Simulation summary

formula	space group	system	functional	remark	result
Rb2WSb6O18(IO3)2	P-3m1, no. 164	-	HSE06+D3	-	net spin moment 0.00 μB/atom
La7Ni8AuO16(O2)8	P1, no. 1	-	r2SCAN+U	-	ΔHf -1.67 eV atom⁻¹
Sr3ONF	Pnma, no. 62	-	G0W0@r2SCAN	-	calculated Eg^G₀W₀ 3.30 eV
K2P3	Fmmm, no. 69	-	hybrid DFT (HSE06)	-	calculated VBM–CBM gap 1.27 eV
AuSnAsTe	R3m, no. 160	-	r2SCAN+rVV10	-	V/N 29.8 Å³ per atom
RhTi3Se6	P-31m	-	DFT (r2SCAN)	-	G 47 GPa; Young's modulus (Y) 118 GPa
VMoC	Pna21, no. 33	-	DFT (r2SCAN)	-	net spin moment 0.00 μB/atom
Ba2Sr2Ti2Nb4O13	Fmm2, no. 42	(100) surface plane	DFT (r2SCAN)	-	surface energy γ 0.47 J/m^2
Mg2Zr	P-3m1, no. 164	-	DFT (PBEsol)	-	mass per unit volume 3.44 g/cm³; energy relative to the most stable decomposition products 35 meV/atom; electronic DOS g(EF) 0.68 per eV per atom
PbLu2S4	Fd-3m, no. 227	-	r2SCAN+rVV10	-	net spin moment 0.00 μB/atom
Pt8PTe7	Cm, no. 8	(001) surface plane	the study of adsorption in HSE06 (starting from r2SCAN's structures)	on one of two sides that nearly tie	CO adsorption energy (HSE06) 0.05 eV; difference in adsorption energy (H minus CO) at the HSE06 level -0.28 eV
NdAc3Fe2Ga2O12	R32, no. 155	-	hybrid DFT (HSE06)	-	mass per unit volume 8.61 g/cm³; energy relative to the most stable decomposition products 24 meV/atom